[rev-vdW-DF2] single Mo adatom on hydroxylated α-Al2O3(0001), with 15.3 bridging OH per nm², unreacted with the surface (remark: the same calculation in r2SCAN+rVV10 missed its lab check; rests on an intact structure that is metastable against reacting with the surface): binding energy against the free atom (positive if bound) = 0.52 eV
[DFT (PBEsol)] lone Mn adatom on pristine Ge(100) (asymmetric dimers, p(2×2) periodicity), incl. any reaction with the surface (remark: the same calculation in r2SCAN+rVV10 missed its lab check; an atom lies within the surface; it reacts with the surface, and a lower structure may well be missing): binding energy against the free atom (positive if bound) = 3.10 eV
[HSE06+D3(BJ)//r2SCAN+rVV10] isolated Mo adatom on H-passivated Si(110) with one H per top-layer Si atom, incl. any reaction with the surface (remark: the same calculation in r2SCAN+rVV10 missed its lab check; it reacts with the surface, and a lower structure may well be missing): binding energy against the free atom (positive if bound) = 2.97 eV
[rev-vdW-DF2] a single Rh adatom on monolayer MoS2, unreacted with the surface (remark: the same calculation in r2SCAN+rVV10 missed its lab check): binding energy against the free atom (positive if bound) = 3.28 eV
[rev-vdW-DF2] a single Ag adatom on graphene, unreacted with the surface (remark: the same calculation in r2SCAN+rVV10 missed its lab check): binding energy against the free atom (positive if bound) = 0.18 eV
[rev-vdW-DF2] single Ag adatom on α-cristobalite SiO2(101) with 4.9 single silanols per nm², unreacted with the surface (remark: the same calculation in r2SCAN+rVV10 missed its lab check): binding energy against the free atom (positive if bound) = 0.22 eV
[DFT (PBEsol)] a single Co adatom on chlorinated monoclinic HfO2(-111), with 2.3 terminal Cl and 6.9 bridging Cl per nm², including any reaction with the surface (remark: the same calculation in r2SCAN+rVV10 missed its lab check; it reacts with the surface, and a lower structure may well be missing): binding energy against the free atom (positive if bound) = 2.93 eV
[r2SCAN+rVV10] a single W adatom on bare NiSi(010), in the setting Pnma, whose b is the shortest axis, including any reaction with the surface (remark: this method missed its lab check; it reacts with the surface, and a lower structure may well be missing; the thin slab distorts; the surface is metastable, as it has a lower form): binding energy against the free atom (positive if bound) = 6.83 eV
[RPBE] single Ni atom adsorbed on the distorted bare (100) surface of cubic TaN, unreacted with the surface (remark: the same calculation in r2SCAN+rVV10 missed its lab check; a soft, vacancy-free slab, unlike the real crystal): binding energy against the free atom (positive if bound) = 2.73 eV
[r2SCAN+rVV10] isolated Au adatom on O-terminated TiN(111) (a full O monolayer in place of the next N layer), unreacted with the surface (remark: this method missed its lab check; rests on an intact structure that is metastable against reacting with the surface; an idealized termination): binding energy against the free atom (positive if bound) = 0.60 eV
[DFT (PBEsol)] Rh_1 on clean InP(110), incl. any reaction with the surface (remark: the same calculation in r2SCAN+rVV10 missed its lab check; it reacts with the surface, and a lower structure may well be missing): binding energy against the free atom (positive if bound) = 5.33 eV
[DFT (PBEsol)] lone Ni adatom on an octahedrally coordinated (1T) HfS2 monolayer, unreacted with the surface (remark: the same calculation in r2SCAN+rVV10 missed its lab check): binding energy against the free atom (positive if bound) = 5.25 eV
[DFT (PBEsol)] single W adatom on bare wurtzite ZnO(10-10), unreacted with the surface (remark: the same calculation in r2SCAN+rVV10 missed its lab check; rests on an intact structure that is metastable against reacting with the surface): binding energy against the free atom (positive if bound) = 2.86 eV
[r2SCAN+rVV10] single Al adatom on Ru(0001), with a quarter layer of O in hcp hollows (2×2), unreacted with the surface (remark: this method missed its lab check; the slab's magnetism may be an artefact): binding energy against the free atom (positive if bound) = 4.10 eV
[r2SCAN+rVV10] single Cu adatom on bare rutile TiO2(110), unreacted with the surface (remark: this method missed its lab check; depends on the slab's thickness): binding energy against the free atom (positive if bound) = 2.10 eV
[DFT (PBEsol)] Au_1 on Ti(0001), unreacted with the surface (remark: the same calculation in r2SCAN+rVV10 missed its lab check; the program warned about an electronic state; the slab's magnetism may be an artefact): binding energy against the free atom (positive if bound) = 4.69 eV
[r2SCAN+rVV10] a single Au adatom on monolayer WS2, unreacted with the surface (remark: this method missed its lab check): binding energy against the free atom (positive if bound) = 0.96 eV
[DFT (PBEsol)] Cu_1 on clean ZrN(100), unreacted with the surface (remark: the same calculation in r2SCAN+rVV10 missed its lab check): binding energy against the free atom (positive if bound) = 2.35 eV
[DFT (PBEsol)] Ti_1 on clean RuO2(110), incl. any reaction with the surface (remark: the same calculation in r2SCAN+rVV10 missed its lab check; it reacts with the surface, and a lower structure may well be missing; the slab's magnetism may be an artefact): binding energy against the free atom (positive if bound) = 8.32 eV
[RPBE] Co_1 on Cu(111), unreacted with the surface (remark: the same calculation in r2SCAN+rVV10 missed its lab check): binding energy against the free atom (positive if bound) = 2.40 eV
[HSE06+D3(BJ)//r2SCAN+rVV10] Sb_1 on clean GaN(10-10), unreacted with the surface (remark: the same calculation in r2SCAN+rVV10 missed its lab check): binding energy against the free atom (positive if bound) = 2.51 eV
[RPBE] Mo_1 on Rh(111), unreacted with the surface (remark: the same calculation in r2SCAN+rVV10 missed its lab check): binding energy against the free atom (positive if bound) = 4.33 eV
[r2SCAN+rVV10] a single Al adatom on Al(111), unreacted with the surface (remark: this method missed its lab check): binding energy against the free atom (positive if bound) = 2.87 eV
[HSE06+D3(BJ)//r2SCAN+rVV10] single Ir adatom on bare hexagonal La2O3(0001), incl. any reaction with the surface (remark: the same calculation in r2SCAN+rVV10 missed its lab check; it reacts with the surface, and a lower structure may well be missing): binding energy against the free atom (positive if bound) = 2.88 eV